| Formula | Symmetry | Case | Functional | V/N [Å^3/atom] |
|---|---|---|---|---|
| cubic NbWCo4 | F-43m | under uniaxial strain of -2.25% in the [110] direction | MACE-MPA-0 (machine-learned potential) | 12.3 |
| orthorhombic ScMn2O5 | Cmcm | - | PBE+U | 12.0 |